Simulation summary

amorphous In-Ga oxide (In:Ga = 3:1), O atom (neighbours In at 2.03 Å (which has 4 O), In at 2.11 Å (5 O), In at 2.13 Å (6 O); 3.08 Å from the defect) at an O vacancy (charge +2; the missing O was bonded to 2 In and 1 Ga; nearest metals Ga at 2.0 Å, In at 2.5 Å, In at 3.0 Å, In at 3.2 Å and Ga at 3.4 Å), 1 eV broadening, energy scale calibrated to ZnO's measured peak by LAK with a full core hole on r2SCAN geometries (remark: not checked against measurements; a learned potential made the glass; includes a lasting rearrangement of the glass) -> maximum cross-section σ_max of the 1st of 4 O K-edge absorption peaks 0.70 Mb, cross section at the 2nd of 4 maxima in the O K-edge NEXAFS 0.78 Mb, peak absorption cross section σ_peak at the oxygen K edge (3rd peak out of 4) 0.76 Mb, O K-edge XAS peak cross-section (peak 4 of 4) 0.36 Mb
amorphous In-Zn-O with In:Zn = 1:3, O atom (neighbours Zn at 1.89 Å (which has 4 O), Zn at 1.95 Å (4 O), In at 2.09 Å (5 O), Zn at 2.10 Å (5 O)), defect-free, quenched sample 7, 1 eV broadening, energy scale calibrated to ZnO's measured peak by LAK with a full core hole on r2SCAN geometries (remark: not checked against measurements; a learned potential made the glass) -> maximum cross-section σ_max of the 1st of 3 O K-edge absorption peaks 0.85 Mb, cross section at the 2nd of 3 maxima in the O K-edge NEXAFS 0.65 Mb, peak absorption cross section σ_peak at the oxygen K edge (3rd peak out of 3) 0.36 Mb
amorphous In-Zn-O with In:Zn = 1:5, O atom (neighbours Zn at 1.98 Å (which has 4 O), Zn at 1.98 Å (4 O), In at 2.18 Å (6 O), In at 2.18 Å (6 O)), defect-free, quenched sample 3, 1 eV broadening, energy scale calibrated to ZnO's measured peak by LAK with a full core hole on r2SCAN geometries (remark: not checked against measurements; a learned potential made the glass) -> maximum cross-section σ_max of the 1st of 3 O K-edge absorption peaks 1.28 Mb, cross section at the 2nd of 3 maxima in the O K-edge NEXAFS 0.61 Mb, peak absorption cross section σ_peak at the oxygen K edge (3rd peak out of 3) 0.66 Mb
amorphous In-Zn-O with In:Zn = 2:1, O atom (neighbours In at 2.08 Å (which has 5 O), In at 2.23 Å (6 O), In at 2.24 Å (5 O), In at 2.28 Å (6 O)), defect-free, quenched sample 3, 1 eV broadening, energy scale calibrated to ZnO's measured peak by r2SCAN with a full core hole (remark: not checked against measurements; a learned potential made the glass) -> maximum cross-section σ_max of the 1st of 3 O K-edge absorption peaks 1.29 Mb, cross section at the 2nd of 3 maxima in the O K-edge NEXAFS 0.81 Mb, peak absorption cross section σ_peak at the oxygen K edge (3rd peak out of 3) 0.41 Mb
amorphous indium gallium zinc oxide with an atomic ratio of In:Ga:Zn = 5:1:6, O atom (neighbours Zn at 1.95 Å (which has 4 O), Zn at 2.18 Å (5 O), Zn at 2.21 Å (5 O), In at 2.29 Å (6 O)), defect-free, quenched sample 5, 1 eV broadening, energy scale calibrated to ZnO's measured peak by LAK with a full core hole on r2SCAN geometries (remark: not checked against measurements; a learned potential made the glass) -> maximum cross-section σ_max of the 1st of 3 O K-edge absorption peaks 0.97 Mb, cross section at the 2nd of 3 maxima in the O K-edge NEXAFS 0.78 Mb, peak absorption cross section σ_peak at the oxygen K edge (3rd peak out of 3) 0.32 Mb
amorphous indium gallium zinc oxide with an atomic ratio of In:Ga:Zn = 1:1:2, O atom (neighbours Zn at 1.90 Å (which has 4 O), Zn at 1.93 Å (4 O), In at 2.14 Å (5 O)), defect-free, quenched sample 5, 1 eV broadening, energy scale calibrated to ZnO's measured peak by LAK with a full core hole on r2SCAN geometries (remark: not checked against measurements; a learned potential made the glass) -> maximum cross-section σ_max of the 1st of 2 O K-edge absorption peaks 0.79 Mb, cross section at the 2nd of 2 maxima in the O K-edge NEXAFS 0.92 Mb
amorphous InGaZnO4 of low density (5.53 g/cm³), O atom (of a hydroxyl; neighbours Zn at 2.05 Å (which has 4 O), In at 2.16 Å (6 O), In at 2.57 Å (6 O); H at 0.968 Å; 0.97 Å from the defect) at interstitial H (charge +1; as a hydroxyl; nearest metals Zn at 2.4 Å, In at 2.6 Å, In at 2.7 Å, Ga at 2.9 Å and In at 3.4 Å), 1 eV broadening, energy scale calibrated to ZnO's measured peak by LAK with a full core hole on r2SCAN geometries (remark: not checked against measurements; a learned potential made the glass; includes a lasting rearrangement of the glass) -> maximum cross-section σ_max of the 1st of 3 O K-edge absorption peaks 1.33 Mb, cross section at the 2nd of 3 maxima in the O K-edge NEXAFS 0.77 Mb, peak absorption cross section σ_peak at the oxygen K edge (3rd peak out of 3) 0.64 Mb
amorphous In-Zn-O with In:Zn = 1:1, mean spectrum of 8 random O atoms, defect-free, quenched sample 5, 1 eV broadening, energy scale calibrated to ZnO's measured peak by r2SCAN with a full core hole (remark: not checked against measurements; a learned potential made the glass) -> maximum cross-section σ_max of the 1st of 2 O K-edge absorption peaks 0.96 Mb, cross section at the 2nd of 2 maxima in the O K-edge NEXAFS 0.73 Mb
a-Ga2O3, O atom (of a hydroxyl; neighbours Ga at 1.87 Å (which has 4 O), Ga at 1.98 Å (5 O); H at 0.967 Å; 0.97 Å from the defect) at interstitial H (charge +1; as a hydroxyl; nearest metals Ga at 2.4 Å, Ga at 2.4 Å, Ga at 2.8 Å, Ga at 3.0 Å and Ga at 3.3 Å), 1 eV broadening, energy scale calibrated to ZnO's measured peak by r2SCAN with a full core hole (remark: not checked against measurements; a learned potential made the glass) -> maximum cross-section σ_max of the 1st of 3 O K-edge absorption peaks 1.55 Mb, cross section at the 2nd of 3 maxima in the O K-edge NEXAFS 0.97 Mb, peak absorption cross section σ_peak at the oxygen K edge (3rd peak out of 3) 0.76 Mb
amorphous Ga-Zn oxide (Ga:Zn = 1:5), O atom (neighbours Zn at 1.94 Å (which has 4 O), Zn at 1.96 Å (4 O), Zn at 1.97 Å (4 O), Zn at 1.99 Å (4 O)), defect-free, quenched sample 7, 1 eV broadening, energy scale calibrated to ZnO's measured peak by LAK with a full core hole on r2SCAN geometries (remark: not checked against measurements; a learned potential made the glass) -> maximum cross-section σ_max of the 1st of 2 O K-edge absorption peaks 1.26 Mb, cross section at the 2nd of 2 maxima in the O K-edge NEXAFS 0.51 Mb
amorphous Ga-Zn oxide (Ga:Zn = 2:1), O atom (neighbours Ga at 1.80 Å (which has 4 O), Ga at 1.83 Å (4 O)), defect-free, quenched sample 6, 1 eV broadening, energy scale calibrated to ZnO's measured peak by r2SCAN with a full core hole (remark: not checked against measurements; a learned potential made the glass) -> maximum cross-section σ_max of the 1st of 2 O K-edge absorption peaks 1.19 Mb, cross section at the 2nd of 2 maxima in the O K-edge NEXAFS 0.90 Mb
amorphous indium gallium zinc oxide with an atomic ratio of In:Ga:Zn = 2:3:1, O atom (neighbours Ga at 1.81 Å (which has 4 O), Ga at 1.87 Å (4 O), Zn at 1.92 Å (4 O); 2.65 Å from the defect) at an O vacancy (charge 0; the missing O was bonded to 1 In, 2 Ga and 1 Zn; nearest metals In at 1.6 Å, Ga at 1.7 Å, Ga at 2.3 Å, Zn at 2.8 Å and Ga at 3.4 Å), 1 eV broadening, energy scale calibrated to ZnO's measured peak by LAK with a full core hole on r2SCAN geometries (remark: not checked against measurements; a learned potential made the glass) -> maximum cross-section σ_max of the 1st of 4 O K-edge absorption peaks 1.00 Mb, cross section at the 2nd of 4 maxima in the O K-edge NEXAFS 1.01 Mb, peak absorption cross section σ_peak at the oxygen K edge (3rd peak out of 4) 0.68 Mb, O K-edge XAS peak cross-section (peak 4 of 4) 0.42 Mb
amorphous In-Ga-O with In:Ga = 1:5, O atom (neighbours Ga at 1.91 Å (which has 5 O), Ga at 1.93 Å (5 O), Ga at 1.94 Å (5 O)), defect-free, quenched sample 8, 1 eV broadening, energy scale calibrated to ZnO's measured peak by r2SCAN with a full core hole (remark: not checked against measurements; a learned potential made the glass) -> maximum cross-section σ_max of the 1st of 4 O K-edge absorption peaks 0.89 Mb, cross section at the 2nd of 4 maxima in the O K-edge NEXAFS 0.83 Mb, peak absorption cross section σ_peak at the oxygen K edge (3rd peak out of 4) 1.00 Mb, O K-edge XAS peak cross-section (peak 4 of 4) 0.47 Mb
a-In2O3, O atom (neighbours In at 2.13 Å (which has 5 O), In at 2.14 Å (6 O), In at 2.26 Å (5 O)), defect-free, quenched sample 5, 1 eV broadening, energy scale calibrated to ZnO's measured peak by LAK with a full core hole on r2SCAN geometries (remark: not checked against measurements; a learned potential made the glass) -> maximum cross-section σ_max of the 1st of 3 O K-edge absorption peaks 0.87 Mb, cross section at the 2nd of 3 maxima in the O K-edge NEXAFS 0.72 Mb, peak absorption cross section σ_peak at the oxygen K edge (3rd peak out of 3) 0.39 Mb
amorphous In-Ga oxide (In:Ga = 2:1), O atom (neighbours Ga at 1.85 Å (which has 4 O), In at 2.22 Å (6 O), In at 2.33 Å (6 O), In at 2.38 Å (6 O)), defect-free, quenched sample 7, 1 eV broadening, energy scale calibrated to ZnO's measured peak by LAK with a full core hole on r2SCAN geometries (remark: not checked against measurements; a learned potential made the glass) -> maximum cross-section σ_max of the 1st of 2 O K-edge absorption peaks 1.34 Mb, cross section at the 2nd of 2 maxima in the O K-edge NEXAFS 0.68 Mb
amorphous Ga-Zn-O with Ga:Zn = 1:2, O atom (neighbours Zn at 1.93 Å (which has 4 O), Zn at 1.95 Å (4 O), Zn at 2.00 Å (4 O), Zn at 2.13 Å (4 O)), defect-free, quenched sample 1, 1 eV broadening, energy scale calibrated to ZnO's measured peak by r2SCAN with half a core hole (remark: not checked against measurements; a learned potential made the glass) -> maximum cross-section σ_max of the 1st of 3 O K-edge absorption peaks 1.02 Mb, cross section at the 2nd of 3 maxima in the O K-edge NEXAFS 1.07 Mb, peak absorption cross section σ_peak at the oxygen K edge (3rd peak out of 3) 0.61 Mb
amorphous In-Ga oxide (In:Ga = 1:2), O atom (of a hydroxyl; neighbours Ga at 1.96 Å (which has 5 O), In at 2.23 Å (6 O); H at 0.971 Å; 0.97 Å from the defect) at interstitial H (charge +1; as a hydroxyl; nearest metals Ga at 2.5 Å, Ga at 2.7 Å, Ga at 2.7 Å, In at 2.7 Å and Ga at 3.3 Å), 1 eV broadening, energy scale calibrated to ZnO's measured peak by r2SCAN with a full core hole (remark: not checked against measurements; a learned potential made the glass) -> maximum cross-section σ_max of the 1st of 2 O K-edge absorption peaks 1.55 Mb, cross section at the 2nd of 2 maxima in the O K-edge NEXAFS 0.88 Mb
amorphous indium gallium zinc oxide with an atomic ratio of In:Ga:Zn = 2:1:2, O atom (of a hydroxyl; neighbours Zn at 1.94 Å (which has 4 O), In at 2.06 Å (5 O); H at 0.987 Å; 0.99 Å from the defect) at interstitial H (charge +1; as a hydroxyl; nearest metals Zn at 2.5 Å, In at 2.7 Å, Zn at 2.7 Å, In at 2.8 Å and In at 3.5 Å), 1 eV broadening, energy scale calibrated to ZnO's measured peak by r2SCAN with half a core hole (remark: not checked against measurements; a learned potential made the glass; includes a lasting rearrangement of the glass) -> maximum cross-section σ_max of the 1st of 2 O K-edge absorption peaks 0.98 Mb, cross section at the 2nd of 2 maxima in the O K-edge NEXAFS 1.43 Mb
amorphous indium gallium zinc oxide with an atomic ratio of In:Ga:Zn = 1:3:6, O atom (neighbours Zn at 1.90 Å (which has 4 O), Zn at 1.97 Å (4 O), In at 2.11 Å (6 O)), defect-free, quenched sample 8, 1 eV broadening, energy scale calibrated to ZnO's measured peak by r2SCAN with a full core hole (remark: not checked against measurements; a learned potential made the glass) -> absorption cross-section at the only O K-edge peak 1.02 Mb
amorphous Ga-Zn oxide (Ga:Zn = 1:1), O atom (neighbours Ga at 1.86 Å (which has 4 O), Ga at 1.94 Å (3 O), Zn at 1.94 Å (4 O); 3.08 Å from the defect) at an O vacancy (charge 0; the missing O was bonded to 1 Ga and 2 Zn; nearest metals Ga at 1.4 Å, Zn at 1.6 Å, Zn at 2.2 Å, Ga at 3.1 Å and Ga at 3.5 Å), 1 eV broadening, energy scale calibrated to ZnO's measured peak by r2SCAN with half a core hole (remark: not checked against measurements; a learned potential made the glass) -> maximum cross-section σ_max of the 1st of 2 O K-edge absorption peaks 0.99 Mb, cross section at the 2nd of 2 maxima in the O K-edge NEXAFS 1.06 Mb
amorphous Ga-Zn oxide (Ga:Zn = 5:1), O atom (neighbours Ga at 1.90 Å (which has 4 O), Ga at 1.95 Å (5 O), Ga at 2.01 Å (5 O), Zn at 2.03 Å (5 O)), defect-free, quenched sample 1, 1 eV broadening, energy scale calibrated to ZnO's measured peak by LAK with a full core hole on r2SCAN geometries (remark: not checked against measurements; a learned potential made the glass) -> maximum cross-section σ_max of the 1st of 3 O K-edge absorption peaks 1.44 Mb, cross section at the 2nd of 3 maxima in the O K-edge NEXAFS 0.99 Mb, peak absorption cross section σ_peak at the oxygen K edge (3rd peak out of 3) 0.64 Mb
amorphous indium gallium zinc oxide with an atomic ratio of In:Ga:Zn = 3:1:1, O atom (neighbours In at 2.12 Å (which has 4 O), In at 2.13 Å (4 O), In at 2.28 Å (6 O), In at 2.40 Å (6 O); 2.31 Å from the defect) at an O vacancy (charge +2; the missing O was bonded to 2 In and 2 Zn; nearest metals Zn at 2.1 Å, In at 2.2 Å, In at 2.4 Å, Zn at 3.1 Å and In at 3.8 Å), 1 eV broadening, energy scale calibrated to ZnO's measured peak by r2SCAN with half a core hole (remark: not checked against measurements; a learned potential made the glass) -> maximum cross-section σ_max of the 1st of 3 O K-edge absorption peaks 1.17 Mb, cross section at the 2nd of 3 maxima in the O K-edge NEXAFS 0.83 Mb, peak absorption cross section σ_peak at the oxygen K edge (3rd peak out of 3) 0.90 Mb
amorphous In-Ga-O with In:Ga = 1:1, O atom (neighbours In at 2.06 Å (which has 5 O), In at 2.11 Å (5 O), In at 2.14 Å (6 O)), defect-free, quenched sample 8, 1 eV broadening, energy scale calibrated to ZnO's measured peak by LAK with a full core hole on r2SCAN geometries (remark: not checked against measurements; a learned potential made the glass) -> maximum cross-section σ_max of the 1st of 3 O K-edge absorption peaks 1.05 Mb, cross section at the 2nd of 3 maxima in the O K-edge NEXAFS 0.60 Mb, peak absorption cross section σ_peak at the oxygen K edge (3rd peak out of 3) 0.74 Mb
amorphous In-Zn-O with In:Zn = 5:1, O atom (neighbours In at 2.09 Å (which has 5 O), In at 2.19 Å (5 O), In at 2.25 Å (6 O)), defect-free, quenched sample 5, 1 eV broadening, energy scale calibrated to ZnO's measured peak by r2SCAN with half a core hole (remark: not checked against measurements; a learned potential made the glass) -> maximum cross-section σ_max of the 1st of 3 O K-edge absorption peaks 1.10 Mb, cross section at the 2nd of 3 maxima in the O K-edge NEXAFS 0.69 Mb, peak absorption cross section σ_peak at the oxygen K edge (3rd peak out of 3) 0.49 Mb